Task: estimate the AM05 result for Ti2RhAl3 (P3m1).
Answer: calculated band gap 0.00 eV

Task: estimate the r²SCANh+SOC result for Ra2YBiO6 (C2/m).
Answer: calculated band gap 3.49 eV

Q: What does HSE06+D3(BJ) give for LiSe3S5 (P1)?
A: The calculated band gap is 0.00 eV.

Task: estimate the EV93 result for CuMgZnAlTe4 (I-4).
Answer: calculated band gap 1.78 eV

Q: What does optB88-vdW give for TiIrSi (P-62m)?
A: The calculated band gap is 0.00 eV.

Q: What does r2SCAN meta-GGA give for Mg4RhPd2Au (R-3m) ([0001] axis strained uniaxially by -2%)?
A: The calculated band gap is 0.00 eV.

Q: What does HSE06 hybrid DFT give for MgHgTe2 (P3m1)?
A: The calculated band gap is 1.00 eV.

Task: estimate the PBEsol+U result for Mg2TiO4 (P-3m1).
Answer: calculated band gap 4.39 eV

Task: estimate the HSE06 hybrid DFT result for Rb2HgGeSe4 (I-42m) (-1% biaxial strain in the (100) plane).
Answer: calculated band gap 2.48 eV

Q: What does DFT (PBEsol) give for Ca4PbTe5 (I4/mmm) (shear strain of +3.6% between the [100] and [001] directions)?
A: The calculated band gap is 1.22 eV.

Task: estimate the HSE06 hybrid DFT result for Sr2RuCdO6 (C2/m) (remark: doubtful).
Answer: calculated band gap 0.71 eV

Q: What does HSE06 hybrid DFT give for Ba4Bi2O (I4mm)?
A: The calculated band gap is 1.12 eV.

Q: What does HSE06 hybrid DFT give for Sr3SeTe2 (P-3m1)?
A: The calculated band gap is 2.52 eV.

Task: estimate the HSE12 result for BaMg4La (F-43m).
Answer: calculated band gap 0.00 eV

Task: estimate the r²SCAN+rVV10 result for beta-HfMo2O8 (C2/c) (+2% biaxial strain in the (001) plane, other dimensions held).
Answer: calculated band gap 3.26 eV

Q: What does HSE06 hybrid DFT give for Sn2Ge2Te5Se3 (P1)?
A: The calculated band gap is 0.32 eV.

Task: estimate the HSE06 hybrid DFT result for CdGa4P4Se (R3m).
Answer: calculated band gap 2.17 eV

Q: What does DD-r²SCANH give for Ag2ZnSiSSe3 (Cm) (-0.8% biaxial strain parallel to (100))?
A: The calculated band gap is 1.87 eV.

Task: estimate the HSE06 hybrid DFT result for Sr2Ag2Al (Immm).
Answer: calculated band gap 0.00 eV

Task: estimate the HSE12s result for MnPtNi4 (Cmmm) ([100] axis strained uniaxially by +1.5%).
Answer: calculated band gap 0.00 eV

Q: What does ωB97X give for Li4SSe (R-3m)?
A: The calculated band gap is 8.46 eV.

Q: What does DFT (PBEsol) give for Sr3SSe2 (Immm)?
A: The calculated band gap is 2.07 eV.

Q: What does rev-vdW-DF2 give for ZrS2 (R-3m) (+2% biaxial strain parallel to (0001))?
A: The calculated band gap is 0.81 eV.
When unstrained ZrS2 (1T, P-3m1) is measured, the band gap is 1.68 eV.

Task: estimate the HSE06 hybrid DFT result for Ta2Mo3IrAl2 (P4mm).
Answer: calculated band gap 0.00 eV

Q: What does r2SCAN meta-GGA give for CdMg3S4 (R3m) (at a pressure of 0.5 GPa)?
A: The calculated band gap is 2.82 eV.

Task: estimate the PBEsol+D3(BJ) result for AgAuCl4 (C2/c) (-1% biaxial strain parallel to (001)).
Answer: calculated band gap 0.53 eV

Q: What does B1WC give for MgCdZn2O4 (Pmm2)?
A: The calculated band gap is 2.00 eV.

Task: estimate the M06-SX result for RbKCdO2 (I4mm).
Answer: calculated band gap 3.20 eV

Task: estimate the WC result for Mo3Pt2Cu3 (P-4m2).
Answer: calculated band gap 0.00 eV

Q: What does HSE06 hybrid DFT give for MgAg2SnS4 (P-42m) (-3% biaxial strain in the (001) plane)?
A: The calculated band gap is 1.71 eV.

Q: What does HSE06 hybrid DFT give for NaKTe (F-43m)?
A: The calculated band gap is 2.82 eV.

Task: estimate the DFT (PBEsol) result for CaAlF6 (Fm-3m).
Answer: calculated band gap 0.00 eV